The reaction O-[C5H13O2Si]* + MoCl5 → O-MoCl4* + [C5H13O2Si]Cl at a full inhibitor layer of trimethoxy(propyl)silane (bound by Si(nPr)(OMe)3 + H* → SiC5H13O2* + CH4O; 2.8 per nm²) on amorphous SiO2 film surface with an areal OH density of 4.1/nm² (1.45 nm² cell, gas at 10 Pa) was studied in transition-state theory on r2SCAN+rVV10 (remark: not checked against measurements; an unconfirmed saddle; one patch of a glass that a learned potential made; the separated products may be too high; the slab has a lower form; with estimated vibrations), where its log10 of the site-normalised net rate (s⁻¹) at 250 °C, parallel reactions not considered equals -18.3, its log10 of the site-normalised net rate (s⁻¹) at 400 °C, parallel reactions not considered equals -14.4 and its log10 of the site-normalised net rate (s⁻¹) at 550 °C, parallel reactions not considered equals -11.8.